HSE06 hybrid DFT run on quadruple perovskite EuCu3Mn4O12 finished: calculated bandgap = 0.0 eV